DFT results

Nb1 O8 Ru2 Ti1 (Cmmm, No. 65), neutral hydrogen at an interstitial site, supercell of 24 atoms | GGA-PBEsol | DOS within ~0.4 eV of E_F 0.509 states/eV per atom | spin polarisation of the electronic states near the Fermi level -20.84 % | M_tot per cell 3.227 μ_B | largest single-site spin moment (m_max) 0.499 μ_B